Simulation summary

| formula | symmetry | theory | result |
|---|---|---|---|
| Li1 O8 S2 Y1 | Amm2 | r²SCAN | computed minimum vertical band gap 5.907 eV |
| double perovskite Ba2ZnMoO6 | - | GGA-PBEsol | formation energy from the elements -2.48 eV atom⁻¹ |